CdMgO$_8$Zn$_6$ (Cm, monoclinic) was studied in PBE, where its calculated energy band gap equals 0.85 eV. Within HSEsol, a 2D form of Br$_4$CaCd (C2/m, monoclinic) (2 layers) is found to have an ionisation energy of 8.22 eV. Si substituting for Ag in hcp Ag (P63/mmc) (1 in 36) was studied in LDA (remark: doubtful: it includes the strain energy of another functional's geometry), where its energy of substitution equals 0.04 eV. Within PET-MAD-S 1.6 (machine-learned potential), the (010) surface of TiHf2NbC4 (C2/m) (4.8 Å film) is found to have a surface energy σ of 3.90 J m⁻². Au on the Cd site ($\mathrm{Au_{Cd}}$) in wurtzite cadmium(II) sulfide (under -0.8% of biaxial strain in the (0001) plane, 1 in 18) was studied in PBE (remark: doubtful), where its mean dopant-site bond length (CN = 4) equals 2.503 angstrom. Within r2SCAN, Ga on the Al site ($\mathrm{Ga_{Al}}$) (site 1 of 2) in Al$_2$NbRu$_4$Ti (P4/mmm, tetragonal) (1 in 8) is found to have a density of states within about 0.4 eV of the Fermi energy of 0.605 states/eV per atom. A neutral Ta-on-Nb antisite in Ta2NbSi6 (C222) (36-atom cell) was studied in PBEsol, where its mean outward relaxation of the nearest neighbours around the defect equals 0.003 angstrom and its maximum host-atom displacement Δr$_{max}$ equals 0.006 angstrom. Within PBEsol, Al$_2$NbNi (100) (I$\bar{4}$m2, tetragonal) (3.8 Å film) is found to have a work function of 3.99 eV. C$_2$NbZr (10$\bar{1}$0) (R$\bar{3}$m, rhombohedral) (5.6 Å film) was studied in PBEsol, where its average nearest-neighbor distance equals 2.067 angstrom, its slab thickness d between the centres of the outermost atoms equals 4.381 angstrom and its minimum interatomic distance equals 1.975 angstrom. Within PBEsol, the (100) surface of WMo (Cmmm) (7.9 Å film) is found to have a density of states within about 0.2 eV of the Fermi energy of 1.297 states/eV per atom. Within PBE, CsCl-type AlIr (110) (6.3 Å film) (remark: doubtful: it includes the strain energy of another functional's geometry) is found to have a surface energy σ of 2.12 J m⁻². A 2D form of alpha-mercury(II) iodide (1 layer) was studied in GLLB-SC (remark: doubtful), where its harmonic average of the effective mass of holes over crystal directions equals 0.821 m_e.